{"formula": "Sc6Ca4O13", "sg": "#217", "xc": "r²SCAN", "static dielectric constant": 6.7}
{"formula": "LiRbGeF6", "sg": "#149", "case": "lattice parameters set to CsLiGeF6 values", "xc": "r²SCAN", "static dielectric constant": 6.1}
{"formula": "ZnCdSe2", "sg": "#115", "case": "ε_biax = +1% in the (001) plane", "xc": "GGA-PBEsol", "remark": "doubtful", "static dielectric constant": 11.9}
{"formula": "OsYNaH6", "sg": "#216", "xc": "GGA-PBEsol", "static dielectric constant": 11.7}
{"formula": "CsLiZnSe2", "sg": "I-4m2", "xc": "GGA-PBEsol", "static dielectric constant": 10.2}
{"formula": "Sr2SbBr", "sg": "#166", "xc": "GGA-PBEsol", "remark": "doubtful", "static dielectric constant": 15.2}
{"formula": "HgCdMg2S2Se2", "sg": "#25", "case": "ε_biax = +3% in the (010) plane", "xc": "r²SCAN", "static dielectric constant": 10.8}
{"formula": "CaMgGe2P4", "sg": "#82", "xc": "GGA-PBEsol", "remark": "doubtful", "static dielectric constant": 16.9}